* amorphous InGaZnO4, O atom (bonded to 2 In, 1 Ga and 1 Zn; 3.02 Å from the defect) at an O vacancy (charge +2; the missing O was bonded to 1 In, 2 Ga and 1 Zn; nearest metals In at 2.3 Å, Zn at 2.3 Å, Ga at 2.4 Å, Ga at 2.7 Å and Ga at 2.9 Å): LAK on r2SCAN geometries (remark: such values missed their lab check; a learned potential made the glass; includes a lasting rearrangement of the glass) electric quadrupole coupling constant C_Q of the O-17 nucleus -1.82 MHz